First-principles data

[HSE06+SOC] CrP2 (#12), positive charge carriers (holes): highest power factor over relaxation time (300 K) = 2.0 ×10¹⁰ W/(m K² s), highest power factor over relaxation time (600 K) = 5.6 ×10¹⁰ W/(m K² s), highest power factor over relaxation time (900 K) = 8.6 ×10¹⁰ W/(m K² s)
[HSE06+SOC] PdGeSeS2 (#12), mobile electrons: highest power factor over relaxation time (300 K) = 9.3 ×10¹⁰ W/(m K² s), highest power factor over relaxation time (600 K) = 33 ×10¹⁰ W/(m K² s), highest power factor over relaxation time (900 K) = 56 ×10¹⁰ W/(m K² s)
[r2SCAN+SOC] La2N2S (C2/c), holes (remark: The undoped crystal's own electrons and holes change the coefficient by 10 μV/K or more up to 10¹⁹ per cm³ at 900 K, and the second set's often at heavier doping and lower temperature too. Those values hang on the gap, and on giving electrons and holes the same relaxation time. r2SCAN usually makes a gap too narrow. HSE06 gives these bands a gap of 1.26 eV): highest power factor over relaxation time (300 K) = 24 ×10¹⁰ W/(m K² s), highest power factor over relaxation time (600 K) = 50 ×10¹⁰ W/(m K² s), highest power factor over relaxation time (900 K) = 74 ×10¹⁰ W/(m K² s)
[r2SCAN+SOC] half-Heusler TmAuSn, positive charge carriers (holes) (remark: The undoped crystal's own electrons and holes change the coefficient by 10 μV/K or more up to 10²⁰ per cm³ at 300 K, up to 10²⁰ at 600 K and up to 10²⁰ at 900 K, and the second set's often at heavier doping and lower temperature too. Those values, of which some even have their sign reversed, hang on the overlap, and on giving electrons and holes the same relaxation time. r2SCAN can close a real gap. In the DFT code and without spin-orbit coupling, HSE06 gives these bands a gap of 0.19 eV): highest power factor over relaxation time (300 K) = 3.5 ×10¹⁰ W/(m K² s), highest power factor over relaxation time (600 K) = 11 ×10¹⁰ W/(m K² s), highest power factor over relaxation time (900 K) = 24 ×10¹⁰ W/(m K² s)
[r2SCAN+SOC] Pb2TiO4 (Pnma), electrons: highest power factor over relaxation time (300 K) = 8.0 ×10¹⁰ W/(m K² s), highest power factor over relaxation time (600 K) = 16 ×10¹⁰ W/(m K² s), highest power factor over relaxation time (900 K) = 21 ×10¹⁰ W/(m K² s)
[r2SCAN+SOC] Li8N2Se (#109), mobile electrons: highest power factor over relaxation time (300 K) = 12 ×10¹⁰ W/(m K² s), highest power factor over relaxation time (600 K) = 26 ×10¹⁰ W/(m K² s), highest power factor over relaxation time (900 K) = 34 ×10¹⁰ W/(m K² s)
[HSE06+SOC] CaLa2S2F4 (I4/mmm), electrons: highest power factor over relaxation time (300 K) = 4.4 ×10¹⁰ W/(m K² s), highest power factor over relaxation time (600 K) = 11 ×10¹⁰ W/(m K² s), highest power factor over relaxation time (900 K) = 17 ×10¹⁰ W/(m K² s)
[HSE06+SOC] BaSrMgP2 (#36), mobile electrons: highest power factor over relaxation time (with a coefficient of at least 100 microvolt per K, 300 K) = 3.9 ×10¹⁰ W/(m K² s), highest power factor over relaxation time (with a coefficient of at least 100 microvolt per K, 600 K) = 23 ×10¹⁰ W/(m K² s)